Computed values

1. amorphous InGaZnO4, H atom (of a hydroxyl; nearest O at 0.969 and 2.42 Å; its O has Zn at 2.06 Å (which has 4 O), Zn at 2.07 Å (4 O), In at 2.24 Å (6 O)) at interstitial H (charge -1; as a hydroxyl; nearest metals Zn at 2.6 Å, Zn at 2.7 Å, In at 2.7 Å, In at 2.9 Å and Zn at 3.4 Å): HSE06 on r2SCAN geometries (remark: such values missed their lab check, which had only other elements; a learned potential made the glass; it may ionize in a larger cell; metals trap two of the electrons, and in HSE06 such forms are almost never as stable as charge +1) ²H QCC (C_Q) 0.294 MHz, ηQ 0.01